1. intermetallic NiAl (Pm-3m), step along [011] on the Al-terminated (100) surface, unreconstructed, one layer high, from the vicinal (5 -1 1) surface with terraces 10.1 Å wide, third lowest-energy edge termination in PBEsol at midway chemical potentials, whose least coordinated atom is Al with 4 neighbours, with 1 more Al atom per period than the crystal and its terraces would have, mean over the Ni atoms with 13 neighbours within 2.98 Å: PBEsol displacement u⊥ from the bulk lattice site (normal to the vicinal plane, positive outwards) 0.06 Å, average bond length change relative to bulk 0.3 %, occupied d-band center relative to the Fermi level -2.40 eV
2. SrTiO3 (strontium titanium oxide) (Pm-3m), (100)-oriented surface, cubic perovskite structure, 15.6 Å slab, relaxed in the 1×1 cell, cut between atomic planes 1.95 Å apart, with Sr and O outermost on one side and Ti and O on the other, on the side cut with Sr and O outermost, for the O atom 1.95 Å below the outermost atom: r2SCAN (remark: in r2SCAN the structure is unstable, or nearly so, even before it's strained; may depend on the slab's thickness) outward relaxation relative to the bulk-terminated position 0.01 Å, lateral atomic relaxation from the bulk-truncated position 0.00 Å, q_Bader -1.33 e, minimum O-Ti distance 1.948 Å
3. intermetallic Al3Sc, open ledge with line direction [11-2] on the (111)-oriented surface, L12 structure, unreconstructed, one layer high, from the vicinal (132) surface with terraces 5.8 Å wide, second lowest-energy edge termination in PBEsol at midway chemical potentials, whose least coordinated atom is Al with 6 neighbours, with 0.33 fewer Sc atoms per period than the crystal and its terraces would have, for the Sc atom with 8 neighbours within 3.46 Å: PBEsol displacement u⊥ from the bulk lattice site (normal to the vicinal plane, positive outwards) 0.06 Å, average bond length change relative to bulk 0.0 %, occupied d-band center relative to the Fermi level -1.31 eV
4. Mo (Im-3m), (310) surface, 15.9 Å slab, relaxed in the 1×1 cell, cut between atomic planes 1.00 Å apart, for the Mo atom 0.79 Å below the outermost atom: r2SCAN (remark: r2SCAN probably overstates the clean faces' magnetism) outward relaxation relative to the bulk-terminated position -0.01 Å, lateral atomic relaxation from the bulk-truncated position 0.06 Å, q_Bader 0.01 e, nearest-neighbor Mo-Mo distance 2.546 Å
5. Cu (Fm-3m), kink in the [1-10]-oriented step on the (110) surface, unreconstructed, from vicinal (15 17 -3), kink spacing 7.6 Å, terrace width 9.5 Å, averaged over Cu atoms with coordination number 11 (cutoff 3.03 Å): PBEsol displacement u⊥ from the bulk lattice site (normal to the vicinal plane, positive outwards) 0.03 Å, average bond length change relative to bulk -0.4 %, occupied d-band center relative to the Fermi level -2.82 eV
6. Ru (P6_3/mmc), step edge parallel to [-12-10] between (10-10) terraces, single-height step modelled by the stepped (40-41) surface without reconstruction, terraces 16.9 Å across ending in two closely spaced planes, edge termination most favoured by PBEsol, whose most undercoordinated atom is 8-coordinate Ru, for the 9-coordinate Ru atom counting neighbours out to 3.15 Å: PBEsol displacement u⊥ from the bulk lattice site (normal to the vicinal plane, positive outwards) -0.05 Å, average bond length change relative to bulk -0.8 %, occupied d-band center relative to the Fermi level -2.75 eV
7. intermetallic RuAl (Pm-3m), step along [011] on the Al-terminated (100) surface, unreconstructed, one layer high, from the vicinal (6 -1 1) surface with terraces 12.6 Å wide, second lowest-energy edge termination in PBEsol at midway chemical potentials, whose least coordinated atom is Al with 4 neighbours, with 1 more Al atom per period than the crystal and its terraces would have, mean over the Ru atoms with 13 neighbours within 3.09 Å: PBEsol displacement u⊥ from the bulk lattice site (normal to the vicinal plane, positive outwards) 0.06 Å, average bond length change relative to bulk -0.5 %, occupied d-band center relative to the Fermi level -2.36 eV
8. intermetallic TaAl3 (I4/mmm), (001)-oriented surface, D022 structure, 17.0 Å slab, relaxed in the 1×1 cell, cut between atomic planes 2.12 Å apart, with Al outermost on one side and Ta and Al on the other, on the side cut with Al outermost, for the outermost Al atom: r2SCAN outward relaxation relative to the bulk-terminated position -0.02 Å, lateral atomic relaxation from the bulk-truncated position 0.00 Å, q_Bader 0.19 e, nearest-neighbor Al-Al distance 2.71 Å